DFT results

FeCu2Sn4 (space group I4/mmm) was studied in HSE06 hybrid DFT, where its density of states within about 0.2 eV of the Fermi level equals 0.271 states/eV per atom.